DFT-r2SCAN gives Ag1 As1 Na1 Rb1 (space group P21/m, #11) a r2SCAN gap without SOC of 1.11 eV.
DFT-r2SCAN gives Br4 K1 Na1 Sr1 (space group Imma, #74) a r2SCAN gap without SOC of 4.71 eV.
DFT-r2SCAN gives La3BiO4Br4 (space group Pmm2) a r2SCAN gap without SOC of 3.92 eV.
DFT-r2SCAN predicts that Bi1 Na2 Np1 O6 (space group P21/c, #14) has a r2SCAN gap without SOC of 0.50 eV.
DFT-r2SCAN gives Ga1 Ir1 Ti1 Zn1 (space group F-43m, #216) a r2SCAN gap without SOC of 0.42 eV.
DFT-r2SCAN gives Ba2 S6 Ta1 Y1 (space group R-3m, #166) a r2SCAN gap without SOC of 0.66 eV.
DFT-r2SCAN gives Sr2Bi2O2Se3 (space group C2/m) a r2SCAN gap without SOC of 1.48 eV.
DFT-r2SCAN predicts that B2 Be1 Li2 O5 (space group C2/c, #15) has a r2SCAN gap without SOC of 6.41 eV.
DFT-r2SCAN predicts that F3 Rh1 (space group Cmc21, #36) has a r2SCAN gap without SOC of 0.96 eV.
DFT-r2SCAN predicts that F8 Pb3 Sr1 (space group I4/mmm, #139) has a r2SCAN gap without SOC of 5.11 eV.
DFT-r2SCAN gives As2 Cu1 Ga3 Se2 (space group P-4m2, #115) a r2SCAN gap without SOC of 0.30 eV.
DFT-r2SCAN predicts that Br2 Cl1 K1 (space group Cm, #8) has a r2SCAN gap without SOC of 2.25 eV.
DFT-r2SCAN predicts that δ-Mg(BH4)2 has a r2SCAN gap without SOC of 5.86 eV.
DFT-r2SCAN predicts that La1 Ni1 Sb1 (space group F-43m, #216) has a r2SCAN gap without SOC of 0.57 eV.
DFT-r2SCAN predicts that As3 Sr1 (space group C2/m, #12) has a r2SCAN gap without SOC of 0.16 eV.
DFT-r2SCAN predicts that Cl2 Li1 (space group P-1, #2) has a r2SCAN gap without SOC of 3.05 eV.